Calculated properties

r2SCAN predicts that the (001) surface of cotunnite-type SrH2 (space group Pnma) (7.2 Å film) has a surface energy of 0.60 J/m2.
PET-OMAD-S (machine-learned potential) predicts that a (11$\bar{2}$0) slab of WC-type niobium nitride (7.3 Å film) has a surface energy of 2.84 J/m2.
PBEsol predicts that a (11$\bar{2}$0) slab of Hf$_2$CN (space group R$\bar{3}$m) (4.8 Å film) has a surface energy of 3.69 J/m2.
r2SCAN predicts that a (001) slab of Nb$_2$CN (space group Pmmn) (6.3 Å film) (remark: doubtful: it includes the strain energy of another functional's geometry) has a surface energy of 1.88 J/m2.
LDA gives the (11-20) surface of Al5P4As (space group R3m) (3.9 Å film) a surface energy of 0.85 J/m2.
PBE gives a (11$\bar{2}$0) slab of VWN$_2$ (space group P$\bar{6}$m2) (8.5 Å film) a surface energy of 2.47 J/m2.
PBEsol predicts that the (001) surface of MoPt2 (space group Immm) (16.5 Å film) has a surface energy of 2.68 J/m2.
PBEsol gives a (100) slab of MgNi$_2$P (space group Pnma) (6.4 Å film) a surface energy of 1.63 J/m2.
MACE-MPA-0 (machine-learned potential) gives the (11-20) surface of NaBiS2 (space group R-3m) (16.1 Å film) a surface energy of 0.42 J/m2.
PBEsol predicts that a (010) slab of alpha′-gallium(III) sulfide (space group Cc) (6.4 Å film) has a surface energy of 0.43 J/m2.
PBE predicts that a (110) slab of Ti$_2$AgCu (space group P4mm) (6.7 Å film) (remark: doubtful: it includes the strain energy of another functional's geometry) has a surface energy of 1.68 J/m2.
PBE gives the (010) surface of TiVSi4 (space group Amm2) (3.5 Å film) a surface energy of 2.01 J/m2.
PBE gives a (10$\bar{1}$0) slab of ScNbC$_2$ (space group R$\bar{3}$m) (5.5 Å film) (remark: doubtful: it includes the strain energy of another functional's geometry) a surface energy of 3.52 J/m2.
PBEsol gives the (100) surface of SnPbGe2 (space group Pmn21) (8.8 Å film) a surface energy of 0.68 J/m2.
PET-MAD-S 1.6 (machine-learned potential) gives a (11$\bar{2}$0) slab of CdHgTe$_2$ (space group P3m1) (4.6 Å film) a surface energy of 0.19 J/m2.
PW91 gives a (101) slab of HfTaO$_4$ (space group P4/mmm) (5.8 Å film) (remark: doubtful: it includes the strain energy of another functional's geometry) a surface energy of 0.93 J/m2.
PBE predicts that a (11$\bar{2}$0) slab of TiWC (space group P3m1) (4.5 Å film) (remark: doubtful: it includes the strain energy of another functional's geometry) has a surface energy of 3.24 J/m2.
EAM (force field) predicts that the (010) surface of CuAl3 (space group C2/m) (4.2 Å film) has a surface energy of 1.29 J/m2.
PET-OMat-S (machine-learned potential) predicts that the (100) surface of Pd2Ni3 (space group C2/m) (3.7 Å film) has a surface energy of 1.85 J/m2.
PBEsol predicts that a (001) slab of tetragonal tungsten disilicide (space group I4/mmm) (7.8 Å film) has a surface energy of 2.75 J/m2.
optB86b-vdW predicts that the (010) surface of CoNiGeSi (space group Pmn21) (15.8 Å film) (remark: doubtful: it includes the strain energy of another functional's geometry) has a surface energy of 2.34 J/m2.
PBEsol predicts that the (110) surface of chalcopyrite CuAlSe2 (space group I-42d) (5.9 Å film) has a surface energy of 0.41 J/m2.
PBE gives a (010) slab of baddeleyite-type hafnium oxide (10.4 Å film) (remark: doubtful: the cell's symmetry or starting geometry may have kept it from a lower structure) a surface energy of 2.45 J/m2.
PBE gives a (010) slab of WMo (space group Cmmm) (13.5 Å film) a surface energy of 3.02 J/m2.
PBE gives the (110) surface of zinc-blende InP (space group F-43m) (8.4 Å film) a surface energy of 0.58 J/m2. Measurements on it find a surface energy of 0.86 J/m² (single crystal, (110) face, indentation bend fracture).
r2SCAN predicts that a (11$\bar{2}$0) slab of delafossite copper indium oxide (space group R$\bar{3}$m) (5.0 Å film) has a surface energy of 1.12 J/m2.
PET-OMat-S (machine-learned potential) gives the (100) surface of AgBiSCl2 (space group Cmcm) (4.0 Å film) a surface energy of 0.10 J/m2.
PBEsol predicts that a (100) slab of Si$_3$C (space group Pmn2$_1$) (5.0 Å film) has a surface energy of 1.45 J/m2.
PBE gives a (10$\bar{1}$0) slab of niccolite (nickel arsenide) (9.5 Å film) a surface energy of 0.80 J/m2.
LDA predicts that a (010) slab of cotunnite-type calcium fluoride (7.1 Å film) (remark: doubtful: it includes the strain energy of another functional's geometry) has a surface energy of 0.90 J/m2. In the lab, CaF2 (phase not stated) shows a surface energy of 0.45 J/m² (78 K).
PBEsol gives the (100) surface of SrAl4 (space group I4/mmm) (6.6 Å film) a surface energy of 0.95 J/m2.
r2SCAN gives a (101) slab of C16 Zr$_2$Ni (space group I4/mcm) (8.2 Å film) (remark: doubtful: it includes the strain energy of another functional's geometry) a surface energy of 1.86 J/m2.